According to DFT (PBE), Ti3HfCN3 (space group R3m) (-1% biaxial strain in the (0001) plane) has a calculated band gap of 0.00 eV.
According to RPBE, cubic ZrSn3C4 (space group #215) (uniaxially strained by +0.5% along [001]) has an effective mass of electrons of 0.39 m0.
At the MACE-MPA-0 (machine-learned potential) level, PdCrO2 (space group C2/m) (-1.5% uniaxial strain along [010]) shows an average volume per atom of 11.9 Å^3/atom.
According to SCAN, TiAl (space group R-3m) has a N(E) within ~0.2 eV of EF of 1.053 states/eV per atom and an average Fermi velocity of 2.927 10⁵ m/s.
According to MACE-MPA-0 (machine-learned potential), CuAl3 (space group C2/m) (+2.4% uniaxial strain along [100]) (remark: without LO-TO splitting) has a maximum zone-center phonon frequency (no LO-TO splitting) of 306 1/cm.
According to DFT (PBEsol), rhombohedral CdSnO3 (space group #155) has an effective mass of electrons of 0.15 m0.
At the SevenNet-l3i5 (machine-learned potential) level, trigonal HfSiC2 (space group #156) shows a modulus of rigidity (Hill average) of 52.25 GPa, a Hill-averaged Young's modulus of 141.9 GPa, an elastic stiffness constant C11 of 270.8 GPa, an elastic stiffness constant C12 of 115.2 GPa, an elastic stiffness constant C13 of 105.6 GPa and an elastic stiffness constant C33 of 304.6 GPa.
At the DFT (PBE) level, In2AlAs3 (space group P3m1) shows a bulk elastic modulus of 50 GPa.
According to DFT (PBEsol), tetragonal Al2TaRu3 (space group #123) (remark: doubtful: it includes the strain energy of another functional's geometry) has a formation energy from the elements of -0.64 eV per atom.
At the HSEsol level, rhombohedral ordered Ge0.75Si0.25 (space group #166) (+0.5% isotropic strain within the (0001) plane) shows a calculated Eg (direct) of 0.823 eV.
According to DFT (PBEsol), monoclinic Hf4AgCu (space group #12) (uniaxially strained by -3% along [001]) has an average volume per atom of 18.8 Å^3/atom.
At the PET-OMat-S (machine-learned potential) level, rhombohedral Li4AuCuSb2 (space group #160) (+2% isotropic strain within the (0001) plane) shows a lowest optical phonon frequency at Γ (imaginary shown as negative) of 33.14 1/cm.